TiS [P-6m2], Al replacing Ti, 1 in 18
functional: r²SCAN
substitution energy: 2.91 eV

A15 Cr3Ge, Al replacing Cr, 1 in 24
functional: PET-OMat-S (machine-learned potential)
substitution energy: 0.78 eV

Pb7SnS8 [I4/mmm], In substituting for Pb (site 1 of 2), 1 in 14
functional: r2SCAN+rVV10
substitution energy: 0.52 eV

LaIrPtGa2 [Cmme], Zn replacing Ga (5-fold site), 1 in 12
functional: HSE
substitution energy: 1.01 eV

SrNi4O8 [R-3m], Ge replacing O (site 2 of 2), 1 in 16
functional: GGA-PBEsol
remark: doubtful: the cell isn't fully relaxed
substitution energy: -0.28 eV

purple plague (AuAl2), Ta replacing Al, 1 in 32
functional: HSE
remark: doubtful
substitution energy: 1.84 eV

L12 TaRh3, Mo replacing Rh, 1 in 24
functional: HSE
remark: doubtful: it includes the strain energy of another functional's geometry
substitution energy: 1.46 eV

Pt3B [P6322], P replacing B, 1 in 6
functional: optPBE-vdW
remark: doubtful
substitution energy: 0.17 eV

Y2Cr2C3 [C2/m], P replacing C (3-fold site), 1 in 12
functional: AM05
remark: doubtful: it includes the strain energy of another functional's geometry
substitution energy: -0.86 eV

cuprite (Cu2O), P replacing Cu, 1 in 32
functional: r2SCAN+rVV10
substitution energy: 1.59 eV

rock salt ZrN, Rh replacing Zr, 1 in 16
functional: optB88-vdW
remark: doubtful: it includes the strain energy of another functional's geometry
substitution energy: 4.66 eV

Mg2Sc3Cu [P4/mmm], Pb substituting for Mg, 1 in 8
functional: r2SCAN+SOC
remark: doubtful: it includes the strain energy of another functional's geometry
substitution energy: -1.28 eV

Sc4Sb3Te [Cmmm], Hf replacing Sc (next to 5 Sb and 1 Te), 1 in 16
functional: GGA-PBEsol
substitution energy: 1.23 eV

Nb3WCN3 [P3m1], B replacing N (site 1 of 3), 1 in 12
functional: GGA-PBEsol
substitution energy: 3.23 eV

fluorite-type NiSi2, Mg replacing Si, 1 in 32
functional: r2SCAN+SOC
remark: doubtful
substitution energy: -0.47 eV

Pd3InSn2 [C2/m], Cd replacing In, 1 in 6
functional: GGA-PBEsol
substitution energy: 0.48 eV